Crystal & Symmetry & System & Functional & Remark & Formation energy E_f [eV] \\
\hline
orthorhombic SnSiO4 & Cmmm & neutral V_O center (3-fold site), under +0.8% of biaxial strain in the (001) plane ({001} on the underlying tetragonal axes), 24-atom cell, from the pure elements & PBE+D3(BJ) & doubtful: it includes the strain energy of another functional's geometry & 3.68 \\